Crystal & Space group & Case & Functional & Result \\
\hline
monoclinic Bi$_2$In$_3$Ba$_2$ & C2/m & (100)-oriented surface, 11.5 Å thick film & PBEsol & DOS within ~0.2 eV of E$_F$ 0.573 states/eV per atom \\
tetragonal gallium monoxide (GaO) & P4$_1$2$_1$2 & (001)-oriented surface, 13.5 Å thick film & MACE-MPA-0 (machine-learned potential) & surface energy 1.2 J m-2 \\